[DFT-LDA] Mg4CdTe5 (space group R3m, rhombohedral), neutral Te vacancy (VTe) (site 1 of 5), relative to the pure elements, supercell of 30 atoms (remark: doubtful: it includes the strain energy of another functional's geometry): defect formation energy = 3.47 eV
[SevenNet-0 (machine-learned potential)] BaPb3Se3S (space group I4/mmm, tetragonal): energy of formation = -0.93 eV/atom
[r2SCAN meta-GGA] ZrIrSn (space group P-62c, hexagonal), Al incorporated on the Sn sublattice (AlSn), 1 out of 12: density of states within about 0.4 eV of the Fermi level = 0.346 states/eV per atom
[SevenNet-0 (machine-learned potential)] Pb2CdSnTe4 (space group P2/m, monoclinic): energy of formation = -0.38 eV/atom